{"formula": "La5P4As", "sg": "No. 71", "xc": "DFT-PBEsol", "bulk elastic modulus [GPa]": 76}
{"formula": "InSnGaTe3", "sg": "No. 42", "xc": "DFT-PBEsol", "bulk elastic modulus [GPa]": 48}
{"formula": "Mg2MnBr6", "sg": "No. 162", "xc": "rVV10", "bulk elastic modulus [GPa]": 23}
{"formula": "CsCl-type H4NF", "xc": "hybrid DFT (HSE06)", "bulk elastic modulus [GPa]": 48}
{"formula": "YScCSe", "sg": "No. 160", "xc": "DFT-PBEsol", "bulk elastic modulus [GPa]": 111}
{"formula": "SnSi8C", "sg": "No. 8", "xc": "PET-MAD-S 1.6 (machine-learned potential)", "bulk elastic modulus [GPa]": 92}
{"formula": "Cu2Rh2Al7", "sg": "C2/m", "xc": "PET-OMat-S (machine-learned potential)", "bulk elastic modulus [GPa]": 118}
{"formula": "WPt2Cu", "sg": "P4/mmm", "xc": "DFT-PBEsol", "bulk elastic modulus [GPa]": 260}